DFT results

TiPdZnAl in F-43m, #216
functional: r²SCAN
B0: 146 GPa

SrPd2SiP in I4mm
functional: r²SCAN
Vzz(P): 3.97 ×10²¹ V/m²
P quadrupolar asymmetry parameter ηQ: 0.00